formula  space group  theory  unscreened plasma frequency [eV]  rms electron group velocity at E_F [×10⁵ m/s]  ρλ [×10⁻¹⁶ Ω m²]  smallest intraband plasma frequency [eV]  Drude plasma energy (maximum over directions) [eV]  ρλ along the most favorable axis [×10⁻¹⁶ Ω m²]
CrMn₂Na₃Te₆  No. 12  r2SCAN+rVV10  1.76  3.09  52.5  1.29  1.99  42.3